First-principles data

the gas-phase dissociation WF5(OiPr) → WF4(OiPr) + F was studied in ωB97M-V//ωB97X-D3(BJ) (remark: not checked against measurements), where its bond dissociation energy at 0 K equals 4.86 eV.

the gas-phase dissociation InH(NMe2) → In(NMe2) + H was studied in B2GP-PLYP-D3(BJ)//ωB97X-D3(BJ) (remark: not checked against measurements), where its bond dissociation energy at 0 K equals 0.92 eV.

the gas-phase dissociation CH3CHF → C2H3F + H (parent molecule: 1-fluoroethyl radical) was studied in B2GP-PLYP-D3(BJ)//ωB97X-D3(BJ) (remark: not checked against measurements), where its bond dissociation energy at 0 K equals 1.53 eV.

Within ωB97M-V//ωB97X-D3(BJ), the reaction TeCl(SH)(g) → Te(SH)(g) + Cl(g) (remark: not checked against measurements) is found to have a bond dissociation energy at 0 K of 2.58 eV.

the reaction PtOBr₂(g) → PtBr₂(g) + O(g) was studied in CCSD(T)//ωB97X-D3(BJ) (remark: not checked against measurements; a ground state's spin is unsure), where its bond dissociation energy at 0 K equals 2.52 eV.

Within r2SCAN-D4//ωB97X-D3(BJ), gas-phase CF₃COOH fragmentation yielding CF₃ and HOCO (parent molecule: trifluoroacetic acid) (remark: not checked against measurements) is found to have a bond dissociation energy at 0 K of 3.58 eV.

the gas-phase dissociation SiMe(NC4H8) → Si(NC4H8) + CH3 (ligand: pyrrolidino) was studied in PBE0-D3(BJ)//ωB97X-D3(BJ) (remark: not checked against measurements), where its bond dissociation energy at 0 K equals 2.99 eV.

Within PBE0-D3(BJ)//ωB97X-D3(BJ), the gas-phase dissociation BH3(NMe3) → BH3 + NMe3 (remark: not checked against measurements) is found to have a bond dissociation energy at 0 K of 1.59 eV.

the gas-phase dissociation AuMe(NH3) → AuMe + NH3 was studied in B2GP-PLYP-D3(BJ)//ωB97X-D3(BJ) (remark: not checked against measurements), where its bond dissociation energy at 0 K equals 1.25 eV.

Within ωB97M-V//ωB97X-D3(BJ), the gas-phase dissociation ScCl2(NHMe) → ScCl(NHMe) + Cl (remark: not checked against measurements) is found to have a bond dissociation energy at 0 K of 5.38 eV.

the reaction SiClBrI₂(g) → SiClI₂(g) + Br(g) was studied in PBE0-D3(BJ)//ωB97X-D3(BJ) (remark: not checked against measurements), where its bond dissociation energy at 0 K equals 3.61 eV.

the gas-phase dissociation SnMe3(NH2) → SnMe2(NH2) + CH3 was studied in B2GP-PLYP-D3(BJ)//ωB97X-D3(BJ) (remark: not checked against measurements), where its bond dissociation energy at 0 K equals 2.79 eV.

the gas-phase dissociation SnH3(NHtBu) → SnH2(NHtBu) + H was studied in B2GP-PLYP-D3(BJ)//ωB97X-D3(BJ) (remark: not checked against measurements), where its bond dissociation energy at 0 K equals 2.96 eV.

Within PBE0-D3(BJ)//ωB97X-D3(BJ), the gas-phase dissociation LuCl2 → LuCl + Cl (remark: not checked against measurements) is found to have a bond dissociation energy at 0 K of 4.55 eV.

the gas-phase dissociation S2Cl2 → SCl + SCl (parent molecule: disulfur dichloride) was studied in PBE0-D3(BJ)//ωB97X-D3(BJ) (remark: not checked against measurements), where its bond dissociation energy at 0 K equals 2.68 eV.

the gas-phase dissociation Ta(O)Me → TaO + CH3 was studied in r2SCAN-D4//ωB97X-D3(BJ) (remark: not checked against measurements), where its bond dissociation energy at 0 K equals 2.72 eV.

the gas-phase dissociation SiCl2(NMe2)2 → SiCl2(NMe2) + NMe2 was studied in ωB97M-V//ωB97X-D3(BJ) (remark: not checked against measurements), where its bond dissociation energy at 0 K equals 4.24 eV.

the reaction BF(NH₃)(g) → B(NH₃)(g) + F(g) was studied in r2SCAN-D4//ωB97X-D3(BJ) (remark: not checked against measurements), where its bond dissociation energy at 0 K equals 7.06 eV.

the gas-phase dissociation Ta(NEt)Cl3 → TaCl3 + NEt was studied in PBE0-D3(BJ)//ωB97X-D3(BJ) (remark: not checked against measurements; a ground state's spin is unsure), where its bond dissociation energy at 0 K equals 6.07 eV.

Within B2GP-PLYP-D3(BJ)//ωB97X-D3(BJ), the gas-phase dissociation CO(OH)2 → HOCO + OH (parent molecule: carbonic acid) (remark: not checked against measurements) is found to have a bond dissociation energy at 0 K of 4.70 eV.

the gas-phase dissociation HfMe4 → HfMe3 + CH3 was studied in r2SCAN-D4//ωB97X-D3(BJ) (remark: not checked against measurements), where its bond dissociation energy at 0 K equals 3.31 eV.

Within ωB97M-V//ωB97X-D3(BJ), the gas-phase dissociation PS2 → PS + S (remark: not checked against measurements) is found to have a bond dissociation energy at 0 K of 3.14 eV.

the gas-phase dissociation ZrF4(C2H4) → ZrF3(C2H4) + F was studied in B2GP-PLYP-D3(BJ)//ωB97X-D3(BJ) (remark: not checked against measurements), where its bond dissociation energy at 0 K equals 6.02 eV.

the gas-phase dissociation dmap → (CH3)2NCH2CHCH3 + O (parent molecule: 1-dimethylamino-2-propoxyl radical) was studied in B2GP-PLYP-D3(BJ)//ωB97X-D3(BJ) (remark: not checked against measurements), where its bond dissociation energy at 0 K equals 3.84 eV.